Simulation summary

Formula; Symmetry; Case; Functional; Remark; Result
triclinic FeCl3 (ferric chloride); #1; manganese substituting for iron (site 1 of 2), substitution level 1/8; r2SCAN+D3(BJ); -; "net spin magnetisation per cell 1 μ_B; highest spin magnetic moment among all atomic sites 3.851 μ_B"
monoclinic ordered W0.25Mo0.75Se1.75Te0.25; #6; neutral vacant molybdenum site (next to 6 Se), 24 atoms per supercell; r2SCAN+D3(BJ); doubtful; "net spin magnetisation per cell 0.444 μ_B; highest spin magnetic moment among all atomic sites 0.116 μ_B"
rhombohedral In2ScRbCl6; #146; neutral vacant indium site (site 1 of 2), 30 atoms per supercell; DFT-r2SCAN; -; "net spin magnetisation per cell 1 μ_B; highest spin magnetic moment among all atomic sites 0.405 μ_B"
trigonal CrKS2O8; #147; fluorine substituting for oxygen (4-fold site), substitution level 1/24; r2SCAN+rVV10; -; "net spin magnetisation per cell 10 μ_B; highest spin magnetic moment among all atomic sites 2.825 μ_B"
orthorhombic ordered Hf0.5Ti0.5GeO4; #44; neutral hydrogen in an interstitial position, 24 atoms per supercell; PBEsol+SOC; doubtful: a missing or small moment may come from starting with too little spin, or none; "net spin magnetisation per cell 0.110 μ_B; highest spin magnetic moment among all atomic sites 0.074 μ_B"
rhombohedral In2NiGeO6; #146; neutral nickel on the germanium site, 40 atoms per supercell; DFT-r2SCAN; -; "net spin magnetisation per cell 8 μ_B; highest spin magnetic moment among all atomic sites 1.683 μ_B"
monoclinic BiNbO4 (bismuth niobate); #15; tungsten substituting for niobium, substitution level 1/4; rMS-RPBEl; -; "net spin magnetisation per cell 0.999 μ_B; highest spin magnetic moment among all atomic sites 0.656 μ_B"
trigonal Zn5MgSeTe5; #156; gold substituting for magnesium, substitution level 1/4; DFT-r2SCAN; doubtful; "net spin magnetisation per cell 0.333 μ_B; highest spin magnetic moment among all atomic sites 0.066 μ_B"
CdSnO3; R32; Ag substituting for Cd, 1 in 6; DFT-r2SCAN; -; "net spin magnetisation per cell 1.005 μ_B; highest spin magnetic moment among all atomic sites 0.400 μ_B"
triclinic BaZnP2O7 (barium zinc pyrophosphate); #2; gallium substituting for zinc, substitution level 1/4; r2SCAN+D3(BJ)-ATM; -; "net spin magnetisation per cell 1 μ_B; highest spin magnetic moment among all atomic sites 0.253 μ_B"
scheelite-type CaMoO4; I41/a; Zn substituting for Mo, 1 in 4; optB88-vdW; -; "net spin magnetisation per cell 4 μ_B; highest spin magnetic moment among all atomic sites 0.835 μ_B"
Ga3AlN4; Pmm2; neutral Ga vacancy (site 1 of 2), 32-atom cell; DFT-PBEsol; -; "net spin magnetisation per cell 3 μ_B; highest spin magnetic moment among all atomic sites 0.512 μ_B"
SrHfO3; Cmcm; Ag substituting for Sr (4-fold site), 1 in 8; DFT-PBEsol; -; "net spin magnetisation per cell 1 μ_B; highest spin magnetic moment among all atomic sites 0.314 μ_B"
rhombohedral NiSc7Cl12; #148; zirconium substituting for scandium (next to 6 Cl), substitution level 1/14; DFT-r2SCAN; -; "net spin magnetisation per cell 3 μ_B; highest spin magnetic moment among all atomic sites 1.140 μ_B"
cubic Al2Nb3C; #213; chromium substituting for niobium, 8.33% Cr substitution; MS-PBEl; doubtful: the moment doesn't fit the electron count, so bands are partly filled on this k-mesh; "net spin magnetisation per cell 1.726 μ_B; highest spin magnetic moment among all atomic sites 2.281 μ_B"
tetragonal perovskite potassium niobate; -; ruthenium substituting for niobium, substitution level 1/8; PBEsol+SOC; -; "net spin magnetisation per cell 2.983 μ_B; highest spin magnetic moment among all atomic sites 1.684 μ_B; highest atom-resolved orbital moment m_L in absolute value 0.034 μ_B"